Calculated properties

With r2SCAN+rVV10//rev-vdW-DF2, we obtain for Mo((CH3)3CN)2Cl2 adsorbed on Mo(110) precovered with 2.3 (CH3)3CN per nm² (supercell area of 1.75 nm²) (remark: the same calculation in rev-vdW-DF2 missed its lab check on clean surfaces; it may split as it lands) an adsorption energy E_ads (negative = bound) of -4.14 eV.
With rev-vdW-DF2//r2SCAN+rVV10, we obtain for the ligand transfer F* + SiCl2(CH3)2 → Cl* + SiFCl(CH3)2, which hands Cl to a top Ga atom (originally bonded to 3 F and 2 O) on fluorinated β-Ga2O3(010), with 11.6 F per nm² (1.37 nm² cell) (remark: not checked against measurements; the ligand ends on another atom; the surface is metastable, as it has a lower form) a ΔE_r from the lowest-energy bound state found to the separated products of 0.82 eV.
With harmonic transition-state theory on rev-vdW-DF2, we obtain for HCOOH* dissociation to HCOO* + H* on CH2CHCH2/Rh(211) with 2.8 CH2CHCH2 species/nm² (supercell area of 1.07 nm²) (remark: this method missed its lab check on clean surfaces' barriers) a log₁₀ of the forward rate constant k_f (s⁻¹) at 200 °C of 11.9, a log₁₀ of the forward rate constant k_f (s⁻¹) at 300 °C of 12.1, a log₁₀ of the forward rate constant k_f (s⁻¹) at 400 °C of 12.3 and a log10 of the backward rate constant in site⁻¹ s⁻¹ at 300 °C and unit coverages of 4.8.
Calculations on an O atom (bonded to 4 Hf at 2.03 to 2.77 Å; 2.6 Å from the defect's centre; 1.1 Å into the amorphous HfO2 from the SiO2/HfO2 interface nearest the channel's upper face) at an O vacancy (charge 0; 1.5 Å into the amorphous HfO2 from the SiO2/HfO2 interface nearest the channel's upper face) in a stack of film of HfO2 on SiO2-covered Si(110) with HSE06 ΔSCF (remark: atoms' shifts narrowly missed their lab check; one small model of the interface) yield an O 1s CLS vs. the same atom with the defect absent of 0.09 eV.
Calculations on H3PO4-mediated Ti–O bond scission in the TiO2 model cluster Ti(OH)3-OTi(OH)3 in water (1 more explicit water molecule(s), etchant 1 M, mechanism in which the metal first takes up the new group) with r2SCAN-D4/SMD//B3LYP-D4 (remark: this method missed its lab check; includes the metal's uptake of water; the metal may hold too few waters; forms with a further bridge, which can be much lower, were left out) yield a relative Gibbs energy of the pre-reactive complex (25 °C, separated reactants as zero) of -18.1 kJ mol⁻¹, an activation free energy from the separated reactants to the first transition state (Ti–O bond formation) at 25 °C of -14.2 kJ mol⁻¹, a Gibbs free energy of the first intermediate (bond intact, new non-water ligand on the metal) relative to the separated reactants at 25 °C of -48.0 kJ mol⁻¹, a Gibbs energy ΔG of transition state 2 (transfer of hydrogen) relative to the infinitely separated reactants at 25 °C of -8.0 kJ mol⁻¹, a free energy of intermediate 2, with the bond unbroken and a new non-aqua ligand on the metal centre, relative to the isolated reactants at 25 °C of -13.6 kJ mol⁻¹ and a ΔG‡ for Ti-O bond formation via TS3 measured from the separated reactants at 25 °C of -1.9 kJ mol⁻¹.
Calculations on the reaction AlH3(N(CH3)3)* → AlH3* + N(CH3)3* on Al-terminated Al3Ti(110) precovered with 7.1 CH3 per nm² (supercell area of 1.4 nm²) with harmonic transition-state theory on r2SCAN+rVV10//rev-vdW-DF2 (remark: the same calculation in rev-vdW-DF2 missed its lab check on clean surfaces' barriers; the layer has a lower arrangement that the search missed; the search may have missed a lower arrangement of the layer; the layer is metastable; may be too fast, as any rise to the separated fragments isn't counted) yield a log10 of the probability of reaction per impinging gas molecule at 300 °C, provided the layer does not block it of 0.0.
Calculations on Sc on Hf's site next to Ti on Hf's site in monoclinic HfO2 in P21/c (charge 0, spin 1/2, about C1 symmetry, nucleus: Hf with 7 O at 2.05 to 2.23 Å, 2.23 Å from the atom with the most spin) with DD-PBE0 on HSE06 geometries (remark: a lower, rearranged state exists) yield a site spin magnetisation (Voronoi-cell integration) of -0.012 electrons.
Calculations on SiCl4(ads) → SiCl3(ads) + Cl(ads) on WSi2(112) (tetragonal, Si termination, N precoverage 7.2 nm⁻²) (supercell area of 1.24 nm²) with r2SCAN+rVV10//rev-vdW-DF2 (remark: not checked against measurements; the surface itself rearranges) yield an energy change of the surface reaction, each species adsorbed on its own of -1.29 eV.
Calculations on Re(Ga) in alpha-gallium nitride (charge +3, spin 1/2, about Cs symmetry, nucleus: Ga with 4 N at 1.91 to 2.05 Å, 3.28 Å from the atom with the most spin, mean of 4 alike) with PBEsol on HSE06 geometries yield a C_Q(⁶⁹Ga) of 37.8 MHz and a site spin magnetisation (Voronoi-cell integration) of 0.013 electrons.
With DFT (r2SCAN), we obtain for substitutional Co on the Ru sublattice at the Σ9 (221)/[1-10] STGB in CsCl-type RuAl (1 solute atom per 0.80 nm²) (remark: not checked against measurements; the fracture surfaces are metastable) an effect of solute on work of separation, per solute atom, Rice-Wang (positive = cohesion-enhancing, negative = embrittling), ground-state solute site on either fracture surface of -0.75 eV, a ΔW_sep per unit area with the solute on its preferred fracture surface, at the most stable site of -0.15 J/m² and a surface segregation energy from a substitutional site in bulk RuAl, solute at its most stable site on either fracture surface (negative if bound) of -0.93 eV.
With PBEsol + Kubo-Greenwood, we obtain for randomly distributed Pd_Ru substitutional defects in ruthenium in P63/mmc, #194 (N_defects/N_sites = 3.1/100, static ions, directional average) a ρ_0 of 5.8 μΩ-cm and a concentration-normalised residual resistivity of the defects of 1.9 μΩ cm per % of sites.
Calculations on an In atom (with a share of the trapped electrons; neighbours O at 2.12, 2.14 and 2.15 Å; nearest metal Ga at 2.72 Å; 3.57 Å from the defect) at interstitial H (charge -1; as a hydroxyl; nearest metals Ga at 2.5 Å, Ga at 2.5 Å, Ga at 2.7 Å, Ga at 2.9 Å and Zn at 2.9 Å) in amorphous In-Ga-Zn oxide (In:Ga:Zn = 1:4:1) with DFT (r2SCAN) (remark: not checked against measurements; a learned potential made the glass; metals trap two of the electrons, and in HSE06 such forms are almost never as stable as charge +1; includes a lasting rearrangement of the glass; without the cell's charged background, about 0.2 eV higher per unit of positive charge; with the core hole its sign may differ) yield an initial-state In 1s core-level binding energy shift relative to the In average in the defect-free film of -0.29 eV and an In 1s binding energy shift in the initial-state approximation, relative to the same atom without the defect of -0.81 eV.